formula; case; method; remark; relative energy (polar Pca2_1 film = 0) [meV per formula unit]
gadolinium-doped Hf₀.₅Zr₀.₅O₂ in the polar Pca2_1 phase, Gd on 12.5% of cation sites with compensating V_O on 3.12% of O sites; epitaxial constraint: polar phase (111), biaxial strain +2%, orientation of lowest energy for this phase, 1 SQS, Hf₁₄Zr₁₄Gd₄O₆₂; GGA-PBEsol; "not checked against measurements; the polar phase is strongly distorted; the best-oriented polar phase is strongly distorted"; 0.0
monoclinic (P21/c) HfO2 with Gd on 6.25% of the cation sites and compensating vacancies on 1.56% of the O sites; clamped to the polar phase's (111) plane at +3% biaxial strain, in its own lowest orientation, one quasi-random Hf30Gd2O63 cell; r2SCAN+rVV10; not checked against measurements; -35.8